Cr$_2$NbMoN$_4$ (P3m1, no. 156), V$_\text{Cr}$[0] (site 2 of 2), supercell size: 32 atoms
functional: r2SCAN
remark: doubtful: the cells may be in different spin or electronic states, so their differences needn't come from the stated change
density of states within about 0.4 eV of the Fermi level: 0.308 states/eV per atom
net spin moment of the cell: 6.245 μB